{"compound": "heavily tantalum-doped SnO2 (P42/mnm) with 2.08% tin-site substitution (5.7×10²⁰ cm⁻³)", "system": "neutral dopants on a regular lattice, r2SCAN cell of the dopant-free crystal, SOC off", "method": "TASK on r²SCAN geometries", "remark": "not checked against measurements", "Fermi energy measured from the bottom of the conduction band in the dopant-free host with as many added electrons and a uniform neutralizing background [eV]": 0.829}